First-principles data

Task: estimate the DFT (PBE) result for a neutral Ir vacancy (V_Ir) in CsCl-type IrAl (in the aluminum-rich limit, using a cell of 32 atoms) (remark: doubtful: it includes the strain energy of another functional's geometry).
Answer: E_f -0.84 eV

Task: estimate the DFT (r2SCAN) result for a neutral Fe vacancy (V_Fe) in hexagonal FePd [P6_3/mmc, #194] (cell size N_atoms = 36).
Answer: density of states N(E) averaged over approximately E_F ± 0.4 eV 0.840 states/eV per atom, spin polarization near E_F -67.24 %, total magnetic moment per cell 58.77 μB and maximum atom-resolved spin moment 3.181 μB

Q: What does DFT (r2SCAN) give for trigonal YLuO3 [P3m1, #156]?
A: The ΔE_f is -3.85 eV/atom.

Q: What does DFT (PBEsol) give for a neutral O vacancy (site 1 of 4) in YScSi2O7 [C2] (33-atom cell, from the pure elements)?
A: The E_f is 6.03 eV.

Task: estimate the DFT (PBEsol) result for monoclinic TiVO4 [Pc, #7].
Answer: density of states N(E) averaged over approximately E_F ± 0.4 eV 0.373 states/eV per atom, spin polarization near E_F 82.11 % and maximum atom-resolved spin moment 0.707 μB

Task: estimate the DFT (PBE) result for a (1 1 0)-oriented cubic RuCoZnGe surface [F-43m, #216] (4.1 Å slab).
Answer: density of states N(E) averaged over approximately E_F ± 0.2 eV 1.730 states/eV per atom

Q: What does LAK give for Se at the N position (Se_N) (next to 2 Hf and 4 Ti) in tetragonal ordered Hf0.5Ti0.5N [P4/mmm, #123] (1/16 substitution)?
A: The density of states N(E) averaged over approximately E_F ± 0.4 eV is 0.390 states/eV per atom.

Q: What does DFT (PBEsol) give for a neutral Ga vacancy (V_Ga) (site 1 of 2) in rhombohedral InGa2AlSe6 [R3, #146] (cell size N_atoms = 30) (remark: doubtful)?
A: The density of states N(E) averaged over approximately E_F ± 0.4 eV is 0.415 states/eV per atom.